{"compound": "a-Si3N4 surface bearing 4.3 NH2 groups and 4.3 NH groups per nm²", "system": "(benzene)(1,3-cyclohexadiene)ruthenium adsorbed, in-plane cell area 1.16 nm², pressure of the gas 10 Pa", "method": "transition-state theory on rev-vdW-DF2//r2SCAN+rVV10", "remark": "not checked against measurements; one patch of a glass that a learned potential made; the slab has a lower form", "log₁₀ of the equilibrium fractional surface coverage of the undissociated molecule at 250 °C, reactions excluded": -7.3}
{"compound": "clean (0001) facet of Ru", "system": "pentakis(dimethylamido)tantalum adsorbed on a full inhibitor layer of bis(dimethylamino)dimethylsilane (bound by SiMe2(NMe2)2 → SiC6H17N2* + ½ H2; 1.9 per nm²), less one molecule per cell,, in-plane cell area 1.57 nm², pressure of the gas 10 Pa", "method": "transition-state theory on r2SCAN+rVV10", "remark": "not checked against measurements; with estimated vibrations", "log₁₀ of the equilibrium fractional surface coverage of the undissociated molecule at 250 °C, reactions excluded": -4.6}